First-principles data

(100)-oriented tetragonal Ni<sub>2</sub>HfSi<sub>2</sub> surface (I4/mmm, No. 139), film 5.6 angstroms in thickness | DFT (PBEsol) | work function: 4.67 eV
Nb3Sn, (111) film, about 7 Å thick, with Zn for the outermost Sn | DFT (PBEsol) | work function: 4.72 eV
(11-20)-oriented trigonal Si<sub>2</sub>CGe surface (P3m1, No. 156), film 3.4 angstroms in thickness | WC | work function: 4.46 eV
(11-20)-oriented rhombohedral NbTiC<sub>2</sub> surface (R-3m, No. 166), film 6.2 angstroms in thickness | DFT (PBE) | work function: 3.88 eV
(001)-oriented face-centered cubic Rh surface, film 3.8 angstroms in thickness | DFT (PBE) | work function: 5.18 eV [expt.: Rh (Fm-3m): work function 4.98 eV (thermionic)]
(010)-oriented orthorhombic NiPtSi<sub>2</sub> surface (Pmn2<sub>1</sub>, No. 31), film 10.8 angstroms in thickness | DFT (PBE) | work function: 4.86 eV
TiNiSi2 (Pmmn), (001) surface, 4.8 Å film | DFT (PBEsol) | work function: 3.95 eV
(010)-oriented C54 TiGe<sub>2</sub> surface (Fddd, No. 70), film 4.3 angstroms in thickness | DFT-LDA | work function: 4.90 eV
(110)-oriented cubic TaC surface, film 14.1 angstroms in thickness | r2SCAN+D3(BJ) | work function: 3.99 eV [expt.: TaC (Fm-3m): work function 3.93 eV (298 K)]
orthorhombic CrVO<sub>2</sub>Cl<sub>2</sub> (Pmm2, No. 25), atomically thin sheet, thickness of 2 layers | rev-vdW-DF2 (remark: doubtful) | work function: 5.56 eV
(11-20)-oriented trigonal In<sub>3</sub>AgNi surface (P3m1, No. 156), film 4.6 angstroms in thickness | DFT-LDA | work function: 4.41 eV
(11-20)-oriented hexagonal WP surface (P-6m2, No. 187), film 8.0 angstroms in thickness | DFT (PBEsol) | work function: 4.74 eV
(010)-oriented orthorhombic W<sub>2</sub>Nb surface (Cmmm, No. 65), film 9.1 angstroms in thickness | RPBE | work function: 4.46 eV
(100)-oriented orthorhombic NiPtGe<sub>2</sub> surface (Pmn2<sub>1</sub>, No. 31), film 5.3 angstroms in thickness | DFT (PBEsol) | work function: 4.46 eV
(110)-oriented cubic AlPdLi<sub>2</sub> surface (F-43m, No. 216), film 6.5 angstroms in thickness | DFT (PBE) | work function: 3.63 eV
(010)-oriented orthorhombic ordered W<sub>0.4</sub>Mo<sub>0.6</sub> surface (Fmmm, No. 69), film 6.7 angstroms in thickness | DFT (PBEsol) | work function: 4.88 eV